Simulation summary

crystal  case  method  remark  Zn 2p3/2 binding energy shift relative to the substrate peak [eV]
clean (10-10) surface of wurtzite ZnO  surface Zn atom (bonded to 3 O, and to F of the adsorbate; 0.2 Å above the adsorbate-free surface's top heavy atom; one of 2 alike) beside reacted ClF3 (split into ClF2 (on O and Zn) and F (on Zn)), at a coverage of 0.75/nm²  HSE06 ΔSCF on r²SCAN+rVV10 geometries  its lab check passed, but had no case like this; other products may be lower  0.89